Ni$_{2}$FeO$_{4}$ [Fd-3m], (100) surface by r2SCAN -> r2SCAN molecular adsorption energy of H$_{2}$ -0.12 eV
Cu$_{2}$Al$_{2}$TeS$_{3}$ [C2], (101) surface by r2SCAN -> r2SCAN molecular adsorption energy of H$_{2}$ -0.05 eV
CeIr$_{3}$ [R-3m], (0001) surface by r2SCAN -> r2SCAN molecular adsorption energy of H$_{2}$ -0.24 eV
Ga$_{4}$Al$_{2}$O$_{9}$ [C2/m], (100) surface by r2SCAN -> r2SCAN molecular adsorption energy of H$_{2}$ -0.05 eV
RbTmW$_{2}$O$_{8}$ [C2/c], (110) surface by r2SCAN -> r2SCAN molecular adsorption energy of H$_{2}$ -0.10 eV
TbCuGe [P6$_{3}$mc], (10-12) surface by r2SCAN -> r2SCAN molecular adsorption energy of H$_{2}$ -0.19 eV
TiSn$_{2}$O$_{6}$ [P4$_{2}$/mnm], (110) surface by r2SCAN -> r2SCAN molecular adsorption energy of H$_{2}$ -0.17 eV
Li2Ni2H5 [P4/mmm], (001) surface by r2SCAN -> r2SCAN molecular adsorption energy of H$_{2}$ -0.40 eV
AgCuZnSiTe$_{4}$ [I-4], (110) surface by r2SCAN -> r2SCAN molecular adsorption energy of H$_{2}$ -0.16 eV
La5InSe4 [I4/m], (310) surface by r2SCAN -> r2SCAN molecular adsorption energy of H$_{2}$ -0.18 eV
UMoSi [Pnma], (101) surface by r2SCAN -> r2SCAN molecular adsorption energy of H$_{2}$ -0.18 eV
NbRhP [Pnma], (210) surface by r2SCAN -> r2SCAN molecular adsorption energy of H$_{2}$ -0.39 eV